With DFT (PBE), we obtain for TiNbGe2Si2 in C2, no. 5 a DOS near EF (about ±0.2 eV) of 0.280 states/eV per atom.
Calculations on the cubic YSn3(111) surface (13.4-Å-thick slab) with DFT (PBEsol) (remark: doubtful) yield a DOS near EF (about ±0.2 eV) of 0.555 states/eV per atom.
Calculations on the (101) surface of C16 Zr2Ni in I4/mcm (10.2 Å film) with DFT (PBE) yield a DOS near EF (about ±0.2 eV) of 1.196 states/eV per atom.
With DFT (PBE), we obtain for K4ZnCSe in R3m, no. 160 (remark: doubtful) a DOS near EF (about ±0.2 eV) of 0.082 states/eV per atom.
With DFT (PBE), we obtain for the IrNiGe2(010) surface in P2_1/m, no. 11 (3.6-Å-thick slab) a DOS near EF (about ±0.2 eV) of 0.654 states/eV per atom.
With DFT-LDA, we obtain for the CoNiSi4(100) surface in Pmmn, no. 59 (5.7-Å-thick slab) a DOS near EF (about ±0.2 eV) of 0.490 states/eV per atom.
Calculations on delta-tungsten mononitride with DFT-LDA yield a DOS near EF (about ±0.2 eV) of 0.489 states/eV per atom and a Fermi-surface average of vF of 7.355 10⁵ m/s.
Calculations on ordered Si0.5Ge0.25Sn0.25 in R3m, no. 160 with DFT (PBEsol) (remark: doubtful) yield a DOS near EF (about ±0.2 eV) of 0.070 states/eV per atom.